Calculated properties

formula	case	method	remark	Fermi contact term for ¹¹⁵In [MHz]	principal ¹¹⁵In hyperfine coupling constant of least magnitude [MHz]	¹¹⁵In A-tensor principal value (middle by absolute value) [MHz]	principal hyperfine parameter Aii of ¹¹⁵In (largest in magnitude) [MHz]
low-density a-InGaZnO4 (ρ = 5.24 g/cm³)	In atom (neighbours O at 2.01, 2.03, 2.05 and 2.12 Å; nearest metal In at 3.07 Å; 2.57 Å from the defect) at an O vacancy with one H 3.9 Å away (charge 0; as H on metal; the missing O was bonded to 1 In, 2 Ga and 1 Zn; the metals nearest to the vacant site are In at 2.0 Å, Zn at 2.3 Å, Zn at 2.4 Å, In at 2.6 Å and Zn at 3.5 Å)	LAK on r2SCAN geometries	not checked against measurements; a learned potential made the glass; it may ionize in a larger cell; the isotropic part lacks core polarization; this form is never the stable one in HSE06	347	342	342	357